orthorhombic Co3 Si1 (110) [Cmcm], 14.2 Å thick film; r2SCAN; net magnetic moment μ: 0.9 μB/atom
monoclinic Br6 Na3 V1 [C2]; r2SCAN+D3(BJ); net magnetic moment μ: 0.2 μB/atom